Within MACE-MPA-0 (machine-learned potential), the (11-20) surface of CoAl (P-6m2) (8.1 Å film) is found to have a surface energy of 1.88 J/m².
Within r2SCAN+rVV10, N substituting for S (site 4 of 4) in MoSTe (P3m1) (dopant: N, 25%) (remark: doubtful) is found to have a total spin moment m_s of the cell of 0.285 Bohr magnetons and a highest spin magnetic moment among all atomic sites of 0.088 Bohr magnetons.
Within rVV10, a 2D slab of PbBr2 (P63mc) (2-layer-thick film) is found to have an electron affinity χ of 4.53 eV.
Within PBE, a neutral Sc-on-Sn antisite in ScLiSn (F-43m) (24-atom cell, from the pure elements) is found to have a formation enthalpy of 4.04 eV.